Simulation summary

Compound, Space group, System, Method, Remark, Result
hydroxylated (-111) surface of monoclinic HfO2 with 2.3 terminal OH/nm² and 2.3 bridging OH/nm², -, "band of the bend of OH bonded to Hf (one mode per cell) at the reacting site before the step O-H* + SiH3(NSi2H6) → O-SiH3* + disilazane, cell area 1.3 nm²", GGA-PBEsol, such values missed their lab check in r2SCAN+rVV10, wave number (harmonic) 689 1/cm
β-Ga2O3, -, "nearest-neighbor Sn_Ga–Li_Ga pair, ground-state configuration in each charge state", HSE06, the supercell may bias an open shell's anisotropy; its two charges lie on unlike sites or axes; not checked against measurements, "Fermi level above EV at which the stable charge state changes between +1 and 0, for a hydrostatic volume change of -1.5% 1.004 eV; Fermi level above EV at which the stable charge state changes between +1 and 0, for a hydrostatic volume change of +1.5% 1.012 eV; CTL (+1/0) referenced to the valence band edge, -2% in-plane biaxial strain on (001) 0.924 eV; CTL (+1/0) referenced to the valence band edge, +2% in-plane biaxial strain on (001) 1.043 eV; ε(+1/0) − E_VBM under [100] uniaxial stress at -1% strain 0.958 eV; ε(+1/0) − E_VBM under [100] uniaxial stress at +1% strain 1.062 eV"
surface reaction cyclo[C(CHCH2)CHCHCHCH](ads) → cyclo[C(CHCH)CHCHCHCH](ads) + H(ads) on RuAl(110) with mixed Al/Ru termination, -, -, harmonic transition-state theory on rev-vdW-DF2, this method missed its lab check on barriers, "200 °C forward rate constant, log10(k/s⁻¹) 11.6; 300 °C forward rate constant, log10(k/s⁻¹) 11.9; 400 °C forward rate constant, log10(k/s⁻¹) 12.1; log₁₀(k_−1/s⁻¹), reverse step, per site with θ = 1 for each reacting adsorbate, T = 300 °C 8.9"
Ti diffusion along the Σ13 (431)[-111] symmetric tilt grain boundary in bcc Mo, -, -, RPBE, the same calculation in r2SCAN missed its lab check, "activation enthalpy of diffusion in the [-111] direction, including any defect formation enthalpy 2.92 eV; activation enthalpy of diffusion in the [2-57] direction, including any defect formation enthalpy 2.98 eV; activation energy in the easiest direction minus the bulk value -1.17 eV; activation enthalpy of s·δ·Dgb relative to volume diffusion, lowest-energy direction -1.22 eV"
(0001)-oriented wurtzite Zn0.67Mg0.33O between short-circuited vanadium-terminated VN(111) electrodes, -, "8 cation layers thick, ordered alloy with zigzag minority-cation chains, rock-salt VN strained to match the film, single domain", r²SCAN+rVV10, "not checked against measurements; an electrode reconstructed; an interface reacted; carriers spilled into the film in r2SCAN+rVV10, so barriers and fields reflect a pinned band edge, not the interface", "E⊥ in the film (normal to the film plane, negative if opposing P) 10.0 MV/cm"
Ir, "Fm-3m, No. 225", "F occupying an off-center position inside the Ir vacancy, 108-atom host supercell", r²SCAN, -, middle eigenvalue of the elastic dipole Pij -1.2 eV; maximum principal value of the elastic dipole Pij -1.2 eV
Mo3Si, "Pm-3n, No. 223", "B_i, another low-energy site, B with 5 Mo and 2 Si neighbors, 1.51 Å from the nearest ideal Mo lattice position", r²SCAN, -, B Bader charge -0.91 e; boron atomic volume V from Bader partitioning 8.5 Å³
ZrSiO4, "I41/amd, No. 141", "Y_Zr, charge 0, spin 1/2, about C1 symmetry, nucleus: Si with 4 O at 1.60 to 1.66 Å, 1.66 Å from the atom with the most spin", DD-PBE0 on HSE06 geometries, the defect's images may have set the spin's place, spin density integrated over the atom's Voronoi cell -0.008 electrons
ordered Hf0.5Zr0.5O2, "Pc, No. 7", "nearest-neighbor N_O–C_O pair, polar orthorhombic phase, Hf/Zr in alternating (001) planes, q = -1, on a 4-fold and a 3-fold O site, C1 symmetry", RPBE at r²SCAN's lattice, -, N-C bond distance at the defect site 1.514 Å
"h-BN-like Zn0.67Mg0.33O with 4.17% Ti and 4.17% compensating vacancies on the cation sublattice, constrained to be planar", -, "zero external stress, random alloy modelled by one Zn28Mg16Ti2O48 SQS", r²SCAN+rVV10, not checked against measurements, lattice constant a 3.435 Å; lattice parameter c 4.344 Å
reaction Rh(CH2CHCH2)(CO)2* → Rh(CH2CCH2)(CO)2* + H* on Si-terminated MnP-type RhSi(011) (axes b < a < c) precovered with 3.8 CH2CHCH2 per nm², -, surface cell area 1.58 nm², harmonic transition-state theory on r²SCAN+rVV10//rev-vdW-DF2, "the same calculation in rev-vdW-DF2 missed its lab check on clean surfaces' barriers; the layer has a lower arrangement that the search missed; the surface itself rearranges; the barrier may be too low, as DFT didn't follow the whole path; may be too fast, as any rise to the separated fragments isn't counted", "200 °C forward rate constant, log10(k/s⁻¹) -2.0; 300 °C forward rate constant, log10(k/s⁻¹) 0.8; 400 °C forward rate constant, log10(k/s⁻¹) 2.8"
InP, -, "nearest-neighbor H_i–Cd_In pair, ground-state configuration in each charge state", r²SCAN, -, minimum principal component of the elastic dipole tensor for q = 0 (positive = expansive) 4.3 eV; intermediate eigenvalue of the elastic dipole tensor in charge state 0 (positive for lattice expansion) 4.3 eV; maximum eigenvalue of the elastic dipole tensor Pij for q = 0 (positive = expansive) 5.2 eV